First-principles data

## Sc2PtLi [Fm-3m], (110) surface, 9.3 Å film
GGA-PBE results
surface energy γ: 1.2 J/m²

## (001) orthorhombic tungsten monophosphide surface, film 12.5 angstroms in thickness
PET-OMAD-S (machine-learned potential) results
surface energy γ: 2.4 J/m²

## (101) AgAu surface [P4/mmm, No. 123], film 7.0 angstroms in thickness
GGA-PBEsol results
surface energy γ: 1.0 J/m²

## MgInAlO4 [R3m], (11-20) surface, 6.6 Å film
GGA-PBEsol results
surface energy γ: 1.3 J/m²

## Y2ScInN4 [I4/mmm], (100) surface, 4.8 Å film
GGA-PBE results
surface energy γ: 0.8 J/m²

## (110) NiAl₄ surface [I4/m, No. 87], film 8.6 angstroms in thickness
GGA-PBEsol results
surface energy γ: 0.8 J/m²

## (0001) Sr₃GaN₃ surface [P6₃/m, No. 176], film 8.1 angstroms in thickness
GGA-PBEsol results
surface energy γ: 0.6 J/m²

## (110) CuAu-type NaBi surface, film 4.8 angstroms in thickness
r2SCAN+rVV10 results
remark: doubtful: it includes the strain energy of another functional's geometry
surface energy γ: 0.3 J/m²

## CuP₂ (copper diphosphide) [P2₁/c, No. 14], (110) facet, film 10.6 angstroms in thickness
PET-OMAD-S+D3(BJ) (machine-learned potential) results
surface energy γ: 1.2 J/m²

## MgWO4 [I41/amd], (110) surface, 4.8 Å film
PET-MAD-S 1.6 (machine-learned potential) results
surface energy γ: 0.6 J/m²

## (110) L10 FeNi surface [P4/mmm, No. 123], film 8.7 angstroms in thickness
GGA-PBE results
surface energy γ: 2.4 J/m²

## (001) Ti₂NbN₃ surface [I4/mmm, No. 139], film 12.8 angstroms in thickness
GGA-PBEsol results
surface energy γ: 1.6 J/m²